| Compound | Space group | Case | Theory | Result |
|---|---|---|---|---|
| orthorhombic Ge2ZrO6 | Immm, #71 | - | GGA-PBEsol | hole effective mass mh* harmonically averaged over directions 1.614 m_0 |
| BiSbSe3 | - | two-dimensional structure, -1% uniaxial strain along the shortest lattice vector | GGA-PBE | ionization energy 5.66 eV |